1. FeNi2MgN (P4/mmm): vdW-DF-C09 density of states within about 0.4 eV of the Fermi level 0.919 states/eV per atom, spin polarisation near the Fermi level -17.55 %, largest spin moment on one atom 1.877 μB
2. infinite-layer CuSrO$_{2}$, uniaxial strain ∥ [100]: +1.5%: DFT (r2SCAN) lowest optical phonon at the zone centre (negative if imaginary) 152.2 cm⁻¹
3. Ti$_{3}$ZrHf$_{2}$N$_{6}$ (No. 12), uniaxial strain ∥ [100]: +0.8%: r2SCAN+SOC volume 11 Å³ per atom
4. PtPdRu$_{2}$O$_{8}$ (No. 71): PET-OMat-S (machine-learned potential) lowest optical phonon at the zone centre (negative if imaginary) 95.28 cm⁻¹